1. Mg3STe2 (Imm2): PET-OMat-S+D3(BJ) (machine-learned potential) maximum zone-centre phonon frequency ω<sub>max</sub> of the modelled cell 339.0 cm⁻¹
2. rhombohedral potassium hexafluoroiodate (R-3, No. 148): r²SCAN+D4 calculated lowest direct bandgap 4.287 eV
3. CdSn4Te5 (I4): optB88-vdW (remark: doubtful: it includes the strain energy of another functional's geometry) formation enthalpy -0.29 eV atom⁻¹
4. tetragonal Bi<sub>2</sub>OS<sub>2</sub> (P4/nmm, No. 129): optB88-vdW V/N 22.3 Å³/atom
5. orthorhombic lanthanum fluorosulfide (Pnma, No. 62): DD-r²SCANH calculated band-gap energy 4.87 eV; vs measured: LaSF (tetragonal, PbFCl type, P4/nmm): optical gap = 3.0 eV (diffuse reflectance)
6. tetragonal ordered Mg<sub>0.5</sub>Hg<sub>0.5</sub>S (I-42d, No. 122): GGA-PBEsol (remark: doubtful) static dielectric constant ε<sub>0</sub> 11.7
7. Re3Al2Si4 (C2): HSE DOS near E<sub>F</sub> (about ±0.2 eV) 0.245 states/eV per atom
8. orthorhombic Al<sub>3</sub>PtRhRu (Amm2, No. 38): r²SCAN a 3.084 Å, lattice constant b 4.178 Å, cell length c 12.56 Å, D<sub>calc</sub> 9.847 g/cm³, avg. NN distance r<sub>NN</sub> 2.575 Å, shortest Rh nearest-neighbour distance 2.582 Å